DFT results

BaZnF4 [Cmc21, no. 36] by r2SCAN (remark: signs depend on the cell's orientation) -> electrons' part of the Pockels coefficient (r42) 0.05 pm/V, electrons' part of the Pockels coefficient (r33) 0.01 pm/V, electrons' part of the Pockels coefficient (r13) 0.02 pm/V, electrons' part of the Pockels coefficient (r23) 0.05 pm/V, electrons' part of the Pockels coefficient (r51) 0.02 pm/V